Calculated properties

According to DD-PBE0 on HSE06 geometries, a complex of selenium at a substitutional site and interstitial hydrogen in Si (charge 0, spin 1/2, about C3v symmetry, nucleus: Si with 4 Si at 2.35 to 2.36 Å, 5.84 Å from the atom with the most spin, mean of 3 alike) (remark: the cell is far too small for this state; the isotropic part lacks core polarization) has a ²⁹Si Fermi contact term of -18.9 MHz and a ²⁹Si dipolar hyperfine coupling T (A∥ = a_iso + 2T) of -0.33 MHz.

At the r2SCAN on HSE06 geometries level, vanadium (V, which isn't a vacancy) on Si's site next to a vacancy of Si in 4H-SiC (P63mc) (4H polytype, charge -1, spin 1, on the hexagonal site of Si and the quasi-cubic site of Si, about Cs symmetry, nucleus: Si with 4 C at 1.84 to 1.90 Å, 1.84 Å from the atom with the most spin) (remark: the isotropic part lacks core polarization) shows a ²⁹Si Fermi contact term of 13.3 MHz and a ²⁹Si dipolar hyperfine coupling T (A∥ = a_iso + 2T) of 0.14 MHz.

According to HSE06 hybrid DFT, a complex of a hafnium atom occupying a silicon lattice site and a hafnium atom occupying a silicon lattice site in β-N4Si3 (P6_3/m, hexagonal) (charge -1, spin 1/2, about C1 symmetry, nucleus: Si with 4 N at 1.64 to 1.74 Å, 3.1 Å from the atom with the most spin) (remark: the isotropic part lacks core polarization) has a ²⁹Si Fermi contact term of -62.3 MHz and a ²⁹Si dipolar hyperfine coupling T (A∥ = a_iso + 2T) of -3.19 MHz.

According to HSE06 hybrid DFT, a complex of a tin atom occupying a germanium lattice site and a silicon vacancy in zinc blende Si0.5Ge0.5 (an ordered alloy, charge +1, spin 1/2, about Cs symmetry, nucleus: Si with 3 Ge at 2.39 to 2.44 Å and 1 Sn at 2.71 Å, 4.37 Å from the atom with the most spin, mean of 2 alike) (remark: sensitive to the k-mesh; rough, as it's sensitive to the k-mesh; the isotropic part lacks core polarization) has a ²⁹Si Fermi contact term of -7.98 MHz and a ²⁹Si dipolar hyperfine coupling T (A∥ = a_iso + 2T) of -1.77 MHz.